DFT results

## pristine monoclinic ZrO₂(1̄11), surface Zr atom (bonded to 6 O, and to N of the adsorbate; 1.3 Å below the adsorbate-free surface's top heavy atom) beside intact adsorbed pyridine, adsorbed at a surface density of 0.75 × 10¹⁴ per cm²
r2SCAN ΔSCF on r2SCAN+rVV10 geometries results
remark: its lab check passed, but had no case like this; its calibration, in a metal, may not carry over; less sure for a transition metal in a compound
Zr 3d5/2 binding energy (referenced to the vacuum level of the adsorbate-free surface, calibrated to one measured line): 186.72 eV